First-principles data

According to transition-state theory on rev-vdW-DF2//r2SCAN+rVV10, the reaction Br* + H* → HBr(g) (recombinative desorption) at two neighbouring top atoms (Si-Br and Ge-H) on otherwise H-covered Si(111) (1.15 nm² cell) (remark: r2SCAN+rVV10 missed its lab check on barriers; a state with two lone dangling bonds may have a lower, spin-polarized form; the products lie above the transition state; the saddle may be that of another motion) has a log10 of the rate constant of crossing the barrier in s⁻¹ (400 °C) of -3.7, a log10 of the rate constant of crossing the barrier in s⁻¹ (600 °C) of 0.4, a log10 of the rate constant of crossing the barrier in s⁻¹ (800 °C) of 3.0 and a log10 of the rate constant of crossing the barrier in s⁻¹ (1000 °C) of 4.7.